[SevenNet-0 (machine-learned potential)] KAuS2 (P4/mbm, no. 127): bulk modulus = 17 GPa
[r2SCAN] WSe3 (Pm-3m), +2.4% biaxial strain in the (001) plane (remark: doubtful): energy relative to the unstrained cell = 16.60 meV/atom
[r2SCAN] Ni2TaAl3 (Cmmm, no. 65): volume = 13.6 Å³ per atom
[TM] HfNi6Sb (P4/mmm, no. 123): density of states within about 0.2 eV of the Fermi level = 0.471 states/eV per atom
[HSE06] CaPtPb2O6 (Cmmm): volume = 13.8 Å³ per atom
[PET-OMAD-S (machine-learned potential)] BaRh2Sn (R-3m, no. 166), -0.75% uniaxial strain parallel to [0001]: energy relative to the unstrained cell = 0.345 meV/atom, uniaxial stress, positive in tension = -0.610 GPa
[r2SCAN] SrMgGaAl2 (Imm2, no. 44): volume = 22.8 Å³ per atom
[PET-OMat-S (machine-learned potential)] HfTiVN3 (P3m1, no. 156): lowest optical phonon at the zone centre (negative if imaginary) = 120.5 cm⁻¹